Task: estimate the r²SCAN result for RbTaO3 (Pm-3m).
Answer: density 7.96 g/cc, energy above the convex hull of competing phases 24 meV/atom and E_coh per atom 6.28 eV per atom

Q: What does r²SCAN give for BaGaO(BO3) (P-6)?
A: The density is 5.18 g/cc, the energy above the convex hull of competing phases is 59 meV/atom and the E_coh per atom is 5.82 eV per atom.

Task: estimate the r²SCAN result for Pb₂B₂O₅ (C2/c, no. 15).
Answer: density 6.42 g/cc, energy above the convex hull of competing phases 228 meV/atom and E_coh per atom 5.41 eV per atom

Task: estimate the GGA-PBEsol result for magnesium niobium silicide (MgNb₂Si₂) (P4/mbm, no. 127).
Answer: density 5.60 g/cc and electronic DOS g(E_F) 0.68 per eV per atom

Q: What does GGA-PBE give for ordered Mg₀.₅Zn₀.₅O (I4₁/amd, no. 141)?
A: The density is 5.11 g/cc, the energy above the convex hull of competing phases is 69 meV/atom and the E_coh per atom is 4.20 eV per atom.

Task: estimate the r2SCAN+D4 result for Ag₃I₂Cl (R3m, no. 160).
Answer: density 6.01 g/cc and energy above the convex hull of competing phases 35 meV/atom

Q: What does r2SCAN+rVV10 give for Na2Ag2I (R-3m)?
A: The density is 4.76 g/cc, the energy above the convex hull of competing phases is 189 meV/atom, the E_coh per atom is 2.43 eV per atom and the electronic DOS g(E_F) is 0.15 per eV per atom.

Q: What does r²SCAN give for lithium magnesium germanide (LiMgGe) (F4̄3m, no. 216)?
A: The density is 2.79 g/cc, the energy above the convex hull of competing phases is 156 meV/atom, the E_coh per atom is 2.60 eV per atom and the electronic DOS g(E_F) is 0.55 per eV per atom.

In experiments on Na3AlF6 (Fm-3m), the density is 2.77 g/cm³ (cubic, high-temperature cubic form, X-ray).
Task: estimate the r2SCAN+rVV10 result for Na3AlF6 (Fm-3m).
Answer: density 2.91 g/cc, energy above the convex hull of competing phases 72 meV/atom and E_coh per atom 4.61 eV per atom

In the lab, (Na2O)0.25(B2O3)0.75 (alloy, amorphous) shows a density of 2.266 g/cm³ (annealed glass, batch composition, Archimedes in kerosene).
Q: What does r2SCAN+rVV10 give for NaB3O5 (Pnma)?
A: The density is 1.90 g/cc and the E_coh per atom is 6.32 eV per atom.

Task: estimate the r²SCAN result for lead-tin yellow type I (Pb₂SnO₄) (P4₂/mbc, no. 135).
Answer: density 8.06 g/cc, energy above the convex hull of competing phases -24 meV/atom and E_coh per atom 4.43 eV per atom

Q: What does r2SCAN+rVV10 give for ScInSi₂Se₆ (R3, no. 146)?
A: The density is 4.64 g/cc, the energy above the convex hull of competing phases is 7 meV/atom and the E_coh per atom is 4.18 eV per atom.

As measured, AlF3 (R-3c) has a density of 3.1 g/cm³ (trigonal).
Task: estimate the r²SCAN result for alpha-aluminum fluoride.
Answer: density 3.22 g/cc and energy above the convex hull of competing phases -3820 meV/atom

In the lab, WO3 (triclinic, P-1) shows a density of 7.16 g/cm³ and a cohesive energy of 6.3084 eV per atom (0 K).
Q: What does r²SCAN give for tungsten trioxide (P2₁/c, no. 14)?
A: The density is 7.25 g/cc and the E_coh per atom is 6.44 eV per atom.

Q: What does r²SCAN give for ZrTi3As2 (I4mm)?
A: The density is 6.31 g/cc, the energy above the convex hull of competing phases is 20 meV/atom, the E_coh per atom is 5.25 eV per atom and the electronic DOS g(E_F) is 0.51 per eV per atom.

Task: estimate the r²SCAN result for Chevrel LiMo₆S₈.
Answer: density 5.10 g/cc, energy above the convex hull of competing phases 27 meV/atom, E_coh per atom 4.82 eV per atom and electronic DOS g(E_F) 0.52 per eV per atom

Measurements on Ba2PCl (R-3m) find a density of 4.01 g/cm³ (anti-α-NaFeO2 type).
Task: estimate the r²SCAN result for Ba₂PCl (R3̄m, no. 166).
Answer: density 3.98 g/cc, energy above the convex hull of competing phases -53 meV/atom and E_coh per atom 4.16 eV per atom

Q: What does vdW-DF3-opt2 give for InSnSeCl (Pmn21)?
A: The density is 5.21 g/cc.

Q: What does r2SCAN+rVV10 give for lithium beryllium iodide (Li₃Be₂I₇) (C2/m, no. 12)?
A: The density is 4.20 g/cc, the energy above the convex hull of competing phases is 57 meV/atom and the E_coh per atom is 2.85 eV per atom.

Task: estimate the r²SCAN result for technetium ruthenium carbide (Tc₂RuC) (P6₃/mmc, no. 194).
Answer: density 10.76 g/cc, E_coh per atom 6.58 eV per atom and electronic DOS g(E_F) 0.817 per eV per atom

Q: What does r²SCAN give for intermetallic Yb₂IrIn₈ (P4/mmm, no. 123)?
A: The density is 9.39 g/cc, the energy above the convex hull of competing phases is 1 meV/atom, the E_coh per atom is 3.23 eV per atom and the electronic DOS g(E_F) is 0.37 per eV per atom.

Q: What does r2SCAN+rVV10 give for AgBrCl (I4/mmm)?
A: The density is 4.74 g/cc, the energy above the convex hull of competing phases is 103 meV/atom and the E_coh per atom is 2.35 eV per atom.

Q: What does r²SCAN give for ordered In₀.₅Ga₁.₅Se₃ (P1, no. 1)?
A: The density is 4.96 g/cc, the energy above the convex hull of competing phases is 15 meV/atom and the E_coh per atom is 3.30 eV per atom.

Task: estimate the r²SCAN result for Ca6Hg2Zn6F25 (P-1).
Answer: density 4.22 g/cc and E_coh per atom 4.31 eV per atom